DFT results

formula & space group & case & functional & remark & result \\
\hline
CrNbC2 & No. 166 & - & SevenNet-0 (machine-learned potential) & - & elastic constant C44 116.5 GPa; Poisson's ratio (Hill average) 0.338; longitudinal speed of sound in a polycrystal 7.263 km/s; transverse speed of sound in a polycrystal 3.594 km/s; elastic Debye temperature 556.9 K \\
PbWS2Se2 & No. 10 & +1.6% uniaxial strain along [001] & rev-vdW-DF2 & - & longest distance from W to its first shell of neighbours 2.515 Å; mean transverse strain -0.722 % \\
CuC6 & No. 191 & - & r2SCAN+SOC & doubtful: it relaxed to a cell whose proportions differ from the given one's by over 8% & volume 9.4 Å³/atom \\
TaO2Cl & No. 123 & - & GW (G0W0 from PBE) & - & theoretical band gap 2.20 eV \\
InGa3P3As & P3m1 & - & GGA-PBEsol & - & shear modulus (Hill average) 43.00 GPa; Young's modulus (Hill average) 108.2 GPa; elastic constant C11 135.7 GPa; elastic constant C12 48.42 GPa; elastic constant C13 34.72 GPa \\
layered alpha-LiAlO2 & - & +1% uniaxial strain along [0001], other dimensions held & rigid-ion Morse (force field) & - & lowest optical phonon at the zone centre (negative if imaginary) 280.6 cm⁻¹ \\
ZrMn6Sn6 & No. 191 & - & CHGNet 0.3.0 (machine-learned potential) & - & volume 17.4 Å³/atom \\
W2Mo2Se7Te & No. 6 & - & rev-vdW-DF2 & - & volume 21.2 Å³/atom \\